Calculated properties

HISS gives TaMgSrBaO<sub>6</sub> [F-43m, no. 216] a N(E) within ~0.4 eV of E<sub>F</sub> of 0.490 states/eV per atom. vdW-DF-C09 gives PtPd14Bi [Amm2] a N(E) within ~0.4 eV of E<sub>F</sub> of 1.524 states/eV per atom. r2SCAN predicts that Sn<sub>2</sub>CdPb<sub>3</sub>Te<sub>6</sub> [Pm, no. 6] has a N(E) within ~0.4 eV of E<sub>F</sub> of 0.073 states/eV per atom. mBEEF gives a substitutional silicon impurity at the germanium site (4-fold site) in CuIr<sub>4</sub>Ca<sub>2</sub>Ge<sub>3</sub> [C222, no. 21] (1 of 9 replaced) a N(E) within ~0.4 eV of E<sub>F</sub> of 0.380 states/eV per atom. r2SCAN predicts that Ag<sub>3</sub>BaSb<sub>2</sub> [P-1, no. 2] has a N(E) within ~0.4 eV of E<sub>F</sub> of 0.219 states/eV per atom. OFR2 predicts that a substitutional gallium impurity at the zinc site in Al<sub>2</sub>ZnSc<sub>3</sub> [P4/mmm, no. 123] (1 of 4 replaced) has a N(E) within ~0.4 eV of E<sub>F</sub> of 0.538 states/eV per atom. r2SCAN+SOC gives a substitutional tantalum impurity at the hafnium site (site 1 of 2) in TiZrHfN<sub>3</sub> [P-6m2, no. 187] (1 of 8 replaced) a N(E) within ~0.4 eV of E<sub>F</sub> of 0.293 states/eV per atom. r2SCAN gives Cd substituting for Ag in Ba4AgIn [P4/mmm] (1 in 4) a N(E) within ~0.4 eV of E<sub>F</sub> of 0.971 states/eV per atom. HSE06 gives Ni<sub>2</sub>Ru<sub>4</sub>VTi [Cmmm, no. 65] a N(E) within ~0.4 eV of E<sub>F</sub> of 0.641 states/eV per atom and an energy of mixing ΔE<sub>mix</sub> (reference states: VRu<sub>2</sub>Ni and TiRu<sub>2</sub>Ni, both in space group P4/mmm) of -3.338 meV per atom. r2SCAN+rVV10 gives cobalt monoboride [Pnma, no. 62] a N(E) within ~0.4 eV of E<sub>F</sub> of 0.344 states/eV per atom. r2SCAN gives CuNb<sub>5</sub> [P2/m, no. 10] a N(E) within ~0.4 eV of E<sub>F</sub> of 0.988 states/eV per atom, a VRH shear modulus G of 48.28 GPa, a Young's modulus (Voigt–Reuss–Hill average) of 132.5 GPa, a polycrystalline Poisson's ratio ν (Hill average) of 0.373, a speed of sound (longitudinal, polycrystalline) of 5.261 km s⁻¹ and a transverse sound velocity v<sub>t</sub> of the polycrystalline aggregate of 2.371 km s⁻¹. HISS gives Pt<sub>2</sub>MoSi<sub>3</sub> [Pmc2<sub>1</sub>, no. 26] a N(E) within ~0.4 eV of E<sub>F</sub> of 0.139 states/eV per atom. r2SCAN+rVV10 gives a substitutional gold impurity at the nickel site (11-fold site) in NiV [Pnma, no. 62] (1 of 16 replaced) a N(E) within ~0.4 eV of E<sub>F</sub> of 0.970 states/eV per atom. r2SCAN+D3(BJ) gives a substitutional phosphorus impurity at the boron site in Pd<sub>6</sub>La<sub>2</sub>B [R-3m, no. 166] (1 of 4 replaced) a N(E) within ~0.4 eV of E<sub>F</sub> of 0.296 states/eV per atom. PBEsol predicts that a substitutional tantalum impurity at the niobium site in Mn<sub>3</sub>Nb<sub>2</sub>Ge [P6<sub>3</sub>/mmc, no. 194] (1 of 12 replaced) has a N(E) within ~0.4 eV of E<sub>F</sub> of 1.062 states/eV per atom, a spin polarisation in the vicinity of the Fermi level of 46.36 %, a total spin moment m<sub>s</sub> of the cell of 16.59 Bohr magnetons and a largest on-site spin moment of 1.062 Bohr magnetons. BEEF-vdW predicts that Cr<sub>3</sub>WHf<sub>2</sub> [R-3m, no. 166] has a N(E) within ~0.4 eV of E<sub>F</sub> of 0.697 states/eV per atom. PBEsol gives a substitutional strontium impurity at the titanium site in delta′-dititanium nitride [I4<sub>1</sub>/amd, no. 141] (1 of 20 replaced) a N(E) within ~0.4 eV of E<sub>F</sub> of 0.566 states/eV per atom. r2SCAN+rVV10 predicts that a neutral vacancy on the nickel sublattice (site 4 of 5) in Cu<sub>7</sub>Ni<sub>5</sub> [Pmm2, no. 25] (cell size N<sub>atoms</sub> = 48) has a N(E) within ~0.4 eV of E<sub>F</sub> of 0.787 states/eV per atom, a spin polarisation in the vicinity of the Fermi level of -47.06 %, a total spin moment m<sub>s</sub> of the cell of 8.66 Bohr magnetons and a largest on-site spin moment of 0.670 Bohr magnetons. HSE06 gives Pt substituting for Pd (site 1 of 2) in RhPd3 [I4/mmm] (1 in 24) a N(E) within ~0.4 eV of E<sub>F</sub> of 0.575 states/eV per atom, a spin polarisation in the vicinity of the Fermi level of -69.12 %, a total spin moment m<sub>s</sub> of the cell of 23.3 Bohr magnetons and a largest on-site spin moment of 1.598 Bohr magnetons. optPBE-vdW predicts that Hf substituting for La in LaCuO3 [R-3c] (1 in 8) has a N(E) within ~0.4 eV of E<sub>F</sub> of 0.298 states/eV per atom. MVS predicts that a substitutional nickel impurity at the arsenic site in BaSbAs [P3m1, no. 156] (1 of 9 replaced) has a N(E) within ~0.4 eV of E<sub>F</sub> of 0.385 states/eV per atom. r2SCAN gives hcp Mg [P63/mmc] a N(E) within ~0.4 eV of E<sub>F</sub> of 0.355 states/eV per atom. r2SCAN+D3(BJ)-ATM gives a substitutional strontium impurity at the calcium site in tetragonal calcium disilicide (1 of 18 replaced) a N(E) within ~0.4 eV of E<sub>F</sub> of 0.261 states/eV per atom. BEEF-vdW gives a neutral interstitial hydrogen atom in VMoTa<sub>2</sub>S<sub>8</sub> [Pmm2, no. 25] (cell size N<sub>atoms</sub> = 24) a N(E) within ~0.4 eV of E<sub>F</sub> of 0.485 states/eV per atom, a spin polarisation in the vicinity of the Fermi level of -1.41 %, a total spin moment m<sub>s</sub> of the cell of 0.628 Bohr magnetons and a largest on-site spin moment of 0.241 Bohr magnetons. PBEsol predicts that Sr2AgGeSi2 [Fmmm] has a N(E) within ~0.4 eV of E<sub>F</sub> of 0.249 states/eV per atom. PBEsol gives SnPtMg<sub>2</sub> [P4/mmm, no. 123] a N(E) within ~0.4 eV of E<sub>F</sub> of 0.363 states/eV per atom. HSEsol gives a neutral vacancy on the magnesium sublattice (site 7 of 7) in SnGaMg<sub>14</sub> [Amm2, no. 38] (cell size N<sub>atoms</sub> = 32) a N(E) within ~0.4 eV of E<sub>F</sub> of 0.332 states/eV per atom. PBEsol predicts that W substituting for Ti in TiS [P-6m2] (1 in 18) has a N(E) within ~0.4 eV of E<sub>F</sub> of 0.363 states/eV per atom. LDA predicts that Hf<sub>3</sub>Ge [P1, no. 1] has a N(E) within ~0.4 eV of E<sub>F</sub> of 0.882 states/eV per atom. PBEsol predicts that SrCaPd4Sn2 [P-6m2] has a N(E) within ~0.4 eV of E<sub>F</sub> of 0.483 states/eV per atom. HSE06+D3(BJ) gives a neutral vacancy on the selenium sublattice (site 2 of 3) in TaHf<sub>2</sub>Se<sub>3</sub>Te<sub>3</sub> [P3m1, no. 156] (cell size N<sub>atoms</sub> = 36) a N(E) within ~0.4 eV of E<sub>F</sub> of 0.348 states/eV per atom. LDA+SOC predicts that Zn<sub>6</sub>IrCa<sub>2</sub> [P-3m1, no. 164] has a N(E) within ~0.4 eV of E<sub>F</sub> of 0.372 states/eV per atom.